Calculated properties

Within r2SCAN, N substituting for O (site 3 of 3) in GeO8Sn3 (No. 71) (1 in 16) is found to have a cell parameter a of 6.273 angstrom, a unit-cell parameter b of 6.640 angstrom, a cell parameter along the c axis of 6.651 angstrom, an average nearest-neighbor distance at the 3-coordinate dopant site of 2.070 angstrom and a change in average atomic volume of 0.926 %.
A two-dimensional crystal of Bi2GeTe4 (under +1% of biaxial strain in its plane) was studied in PBEsol, where its cell parameter a equals 4.306 angstrom and its z_max − z_min of the atomic positions equals 11.01 angstrom.